Computed values

formula	symmetry	functional	remark	total magnetic moment per atom [Bohr magnetons per atom]
intermetallic ThPdPb	P-62m, no. 189	DFT (r2SCAN)	-	0.00
cesium niobium vanadium nitride (Cs2NbVN4)	F-43m, no. 216	DFT-PBE	-	0.00
dysprosium iodide (DyI3)	Cmcm, no. 63	rev-vdW-DF2	4f moments left out	0.00
intermetallic LiYCo4	F-43m, no. 216	DFT (r2SCAN)	-	0.97
Ti6N	P-31c	DFT (r2SCAN)	-	0.00
LiMg2MnO4	Imma	r²SCAN+U	-	0.50
CsZn2InF6	Fm-3m	DFT (r2SCAN)	-	0.00
tungsten fluoride (WF3)	Im-3, no. 204	r²SCAN+U+rVV10	-	0.00